Calculated properties

crystal, space group, case, theory, remark, result
RhGa3, "P4_2/mnm, tetragonal", geometry optimized at the r²SCAN level, r2SCAN with spin–orbit coupling + Boltzmann transport with a constant relaxation time, the same calculation in r2SCAN missed its lab check on Hall coefficients for a constant mean free path; a component's sign depends on the scattering that is assumed, ordinary weak-field Hall coefficient at 295 K (negative if electron-like) (field along a) -0.997 ×10⁻¹⁰ m³/C; ordinary weak-field Hall coefficient at 295 K (negative if electron-like) (field along c) -37.7 ×10⁻¹⁰ m³/C; ordinary weak-field Hall coefficient at 295 K (negative if electron-like) (averaged over directions) -13.2 ×10⁻¹⁰ m³/C
intermediate in the aqueous cleavage of the Si-C bond of Si(OH)3-CH2SiH3 (a cluster model of SiC or SiCO) by HF2⁻, -, "3 further explicit waters, etchant at 1 mol/L, associative path; at this point: adduct", B3LYP-D4/C-PCM, -, Si-C distance (bond to the leaving group) 1.873 Å; Si-F distance (new bond) 1.788 Å; angle between the new bond and the bond to the leaving group 91 degrees
the reaction Al(C2H5)3F* → Al(C2H5)2F* + C2H5* on Al/Rh-terminated RhAl(110), -, -, RPBE//rev-vdW-DF2, this method puts whole depositions too far uphill; a bond is so stretched that an adsorbate may be little more than its pieces, reaction energy (each species adsorbed separately) -0.85 eV
ordered Ga0.25Al0.75P, "P-43m, cubic", "bismuth replacing phosphorus, chemically ordered alloy, elemental reservoirs (Δμ_i = 0 for all species)", rev-vdW-DF2 with HSE06 band edges, not checked against measurements, formation energy with Fermi level in mid gap 2.16 eV; most stable charge with Fermi level in mid gap 0.00 e
H/Si(001)-(2×1) (fully covered apart from the reacting sites), -, "band of the umbrella of SiH3 bonded to Ge (one mode per cell) at the reacting site after the step SiH3Cl(g) → SiH3* + Cl* (at neighbouring atoms of two dimers in one row (bare Ge and bare Ge)), slab model with a cell area of 2.4 nm²", DFT (PBEsol), the product may have lower forms, harmonic wavenumber 798 cm-1
unsupported 6-cation-layer (111) slab cleaved from ferroelectric o-HfO2 (Pca21), -, "c as the polar axis, unpassivated", PBEsol on r2SCAN+rVV10 geometries, not checked against measurements; includes the effect of the field from its faces' net charge, "excess energy per surface area (mean of both faces, relative to the crystal) 1.459 J/m²; energy relative to the bulk monoclinic (P21/c) phase 400.8 meV per cation"
reaction Mo(CH2CHCH2)Cp(CO)2* → Mo(CH2CHCH2)(CO)2* + (Cp)* on Mo(110) precovered with 2.9 CH2CHCH2 per nm², -, periodic surface cell of 1.75 square nanometres, harmonic transition-state theory on RPBE//rev-vdW-DF2, "the layer rearranges into a higher form than its reference, and a lower one may exist; the search may have missed a lower arrangement of the layer; a lower path may have been missed; only an estimate, as no saddle converged; may be too fast, as any rise to the separated fragments isn't counted; DFT didn't follow the whole path", "log10 of the reaction probability per collision from the gas (300 °C, if the layer doesn't block it) -32.3"
4H-SiC, -, "copper replacing carbon, 4H crystal with 1E20 cm-3 defects of charge +3, Cu sitting off the k-type C lattice site, carrier-phonon scattering omitted, orientation-averaged", r2SCAN + T-matrix and Boltzmann transport, this method missed its lab check on dopants that give free carriers; may not be converged in the phonon mesh, lattice thermal conductivity at 300 K (with only the defect's mass change) 217 W/(m K)